First-principles data

| formula | space group | functional | computed least direct gap [eV] |
|---|---|---|---|
| TlTiO(AsO4) | Pna21 | HSE06 | 4.15 |